SCAN run on Ti4Si3Ge (P2/m), As substituting for Si (site 1 of 3), 16.7% As finished: D(E) averaged from about 0.4 eV below to about 0.4 eV above EF = 0.547 states/eV per atom
BEEF-vdW run on MnFe2Ge3 (Cmmm), In substituting for Ge (site 2 of 2), 1 in 18 finished: D(E) averaged from about 0.4 eV below to about 0.4 eV above EF = 0.652 states/eV per atom, near-EF spin polarization = -33.09 %, total spin magnetic moment of the cell = 30.33 Bohr magnetons, highest spin moment of any atom = 2.211 Bohr magnetons
r2SCAN+D3(BJ) run on NbGeTe4 (Cmc21, orthorhombic) finished: D(E) averaged from about 0.4 eV below to about 0.4 eV above EF = 0.410 states/eV per atom
DFT (r2SCAN) run on Ca3Au2Zn9 (C2/m, monoclinic), neutral Zn monovacancy (9-fold site), 28-atom supercell finished: D(E) averaged from about 0.4 eV below to about 0.4 eV above EF = 0.395 states/eV per atom
DFT-PBEsol run on MnPt12In3 (P4/mmm, tetragonal) finished: D(E) averaged from about 0.4 eV below to about 0.4 eV above EF = 0.702 states/eV per atom, near-EF spin polarization = 14.37 %, highest spin moment of any atom = 3.668 Bohr magnetons
DFT (r2SCAN) run on ZrIrIn5 (P4/mmm, tetragonal), Hf-on-Zr substitution, 1 in every 4 substituted finished: D(E) averaged from about 0.4 eV below to about 0.4 eV above EF = 0.404 states/eV per atom
HISS run on Zr3Ti3NbN7 (Cm, monoclinic) finished: D(E) averaged from about 0.4 eV below to about 0.4 eV above EF = 0.306 states/eV per atom
WC run on Ti4Ni4GeSi3 (Pm, monoclinic) (remark: doubtful: the average over energy may be far from the value at the Fermi level itself, and can even change the other way) finished: D(E) averaged from about 0.4 eV below to about 0.4 eV above EF = 0.534 states/eV per atom
r2SCAN+D3(BJ) run on ZrNb3Al2C2 (P3m1, trigonal) finished: D(E) averaged from about 0.4 eV below to about 0.4 eV above EF = 0.341 states/eV per atom
LDA (VWN) run on Ca2Pd3Si (R-3m, rhombohedral), neutral Ca on the Pd site, 24-atom supercell finished: D(E) averaged from about 0.4 eV below to about 0.4 eV above EF = 0.425 states/eV per atom
DFT (LDA) run on MgV4O10 (Amm2, orthorhombic) finished: D(E) averaged from about 0.4 eV below to about 0.4 eV above EF = 0.279 states/eV per atom, near-EF spin polarization = 59.47 %, highest spin moment of any atom = 0.489 Bohr magnetons
DFT-PBEsol run on Mo4InGeC2 (P-6m2, hexagonal), Cl-on-C substitution, 1 in every 8 substituted finished: D(E) averaged from about 0.4 eV below to about 0.4 eV above EF = 0.578 states/eV per atom